[r2SCAN+rVV10] rhombohedral CaGa2As2O7 in R32, nitrogen replacing oxygen (2-fold site), 1 in 21: substitution energy = 4.7 eV
[rVV10] monoclinic MnAt2 in C2/m: max. atomic spin moment ms = 4.484 μB
[HSE06] tetragonal RuRhNi2Cu8 in I4/mmm: magnetic moment = 0.3 μB per atom
[LDA] Cs3Tl2GaO6 in C2/m (remark: doubtful): harmonic mean of the directional hole effective masses = 1.631 m₀